First-principles data

DFT (PBEsol) run on yttrium iridium aluminum silicide YIrAl4Si2 [P4/mmm, #123] finished: formation energy = -0.57 eV per atom
r2SCAN meta-GGA run on Sc3Cu2 intermetallic [I4/mmm, #139], at 4 GPa finished: volume = 18.1 Å³ per atom
MACE-MPA-0 (machine-learned potential) run on lead tin oxide Pb3SnO [Pm-3m, #221] finished: volume = 26.1 Å³ per atom
DFT (PBEsol) run on SrLaAsS [R3m, #160] finished: elastic constant C13 = 39.12 GPa, elastic constant C33 = 87.40 GPa, elastic constant C44 = 44.09 GPa, Poisson's ratio (Hill average) = 0.242, longitudinal speed of sound in a polycrystal = 4.622 km/s, transverse speed of sound in a polycrystal = 2.695 km/s
WC run on hafnium silicide Hf3Si2 [P4/mbm, #127], -1% biaxial strain in the (001) plane finished: density of states within about 0.2 eV of the Fermi level = 0.699 states/eV per atom
RPA@r²SCAN run on Ta2MoPt intermetallic [Fm-3m, #225] finished: formation energy = -0.27 eV per atom
r²SCAN+SOC run on SrMgAg2In2 intermetallic [P-3m1, #164], +4.5% shear strain between [1-100] and [0001] finished: density of states within about 0.2 eV of the Fermi level = 0.395 states/eV per atom, energy relative to the unstrained cell = 2.666 meV/atom, shear stress = 0.785 GPa
r2SCAN meta-GGA run on In4GaAsBi4 [Imm2, #44] finished: formation energy = -0.10 eV per atom